First-principles data

a-InGaZnO4 at a low density of 5.53 g/cm³, O atom (bonded to 1 In, 1 Ga and 1 Zn; 2.90 Å from the defect) at an O vacancy holding two H (charge +2; as one H on metal and a hydroxyl; the missing O was bonded to 3 In and 1 Ga; nearest metals Ga at 1.9 Å, In at 2.3 Å, In at 2.4 Å, In at 2.6 Å and In at 3.5 Å)
functional: LAK on r²SCAN geometries
remark: such values missed their lab check; a learned potential made the glass; includes a lasting rearrangement of the glass
¹⁷O quadrupole coupling C_Q (eQV_zz/h): 5.25 MHz